Calculated properties

With ωB97X-D3(BJ), we obtain for the transition state for the gas-phase protolysis reaction TiI₄ + HBr → TiBrI₃ + HI (S = 0 pathway) a distance between the H and I atoms of the bond being made of 1.82 Å and a forming-bond H-I Mayer BO of 0.55.
With ωB97X-D3(BJ), we obtain for the transition state for the gas-phase silylation reaction MoO₂I₂ + SiH₂Cl₂ → MoO₂(SiHCl₂)I + HI (S = 0 pathway) a distance between the H and I atoms of the bond being made of 1.71 Å and a forming-bond H-I Mayer BO of 0.64.